Calculated properties

| compound | symmetry | method | net magnetization [μB/atom] |
|---|---|---|---|
| aluminum nitride | - | r²SCAN+rVV10 | 0.00 |
| hexagonal SrCu$_6$As$_4$ (strontium copper arsenide) | No. 187 | r²SCAN | 0.00 |
| orthorhombic V-Mo-Ir compound V$_6$Mo$_5$Ir | No. 71 | r²SCAN | 0.00 |
| orthorhombic CsHgTe (cesium mercury telluride) | No. 71 | r²SCAN+rVV10 | 0.00 |